## monoclinic HfO2 (P2_1/c), point defect Na(Hf), spin-1/2 center with charge -2 and roughly C1 symmetry
PBEsol on HSE06 geometries results
remark: this charge is never the stable one
net spin magnetization summed over all Hf sites: -0.01 electrons
net spin magnetization summed over all Na sites: 0.01 electrons
net spin magnetization summed over all O sites: 1.00 electrons